NbS2, sheet / WC / density of states within about 0.2 eV of the Fermi level 0.625 states/eV per atom
hexagonal TaMoN2 (tantalum molybdenum nitride) [P-6m2, No. 187] / LDA / density of states within about 0.2 eV of the Fermi level 0.513 states/eV per atom / mean Fermi velocity 3.585 10⁵ m/s
ZrNb3C4 [R-3m], +2% biaxial strain in the (0001) plane, other dimensions held / optB88-vdW / density of states within about 0.2 eV of the Fermi level 0.345 states/eV per atom
tetragonal Re-Ag-In compound Re2AgIn [P4/mmm, No. 123], using the Re2AgAl cell parameters / PBEsol / density of states within about 0.2 eV of the Fermi level 0.766 states/eV per atom / mean Fermi velocity 4.482 10⁵ m/s
1T-PdTe2, under 4 GPa / r2SCAN / density of states within about 0.2 eV of the Fermi level 0.453 states/eV per atom / mean Fermi velocity 7.113 10⁵ m/s / melting point 1134 K [expt.: PdTe2 (CdI2 type, P-3m1) at ambient pressure: melting point = 740 °C, or 1013 K]
cubic Fe4N (iron nitride) [Pm-3m, No. 221] / PBEsol / density of states within about 0.2 eV of the Fermi level 1.210 states/eV per atom / spin polarisation near the Fermi level -36.52 % / shear modulus (Hill average) 64.35 GPa / Young's modulus (Hill average) 169.9 GPa / elastic constant C11 279.4 GPa / elastic constant C12 96.89 GPa [expt.: Young's modulus = 159 GPa (γ')]
monoclinic W2NbCN2 [C2, No. 5] / r2SCAN / density of states within about 0.2 eV of the Fermi level 0.298 states/eV per atom
Li3Sb [P4/mmm] / PBEsol / density of states within about 0.2 eV of the Fermi level 0.463 states/eV per atom / mean Fermi velocity 5.510 10⁵ m/s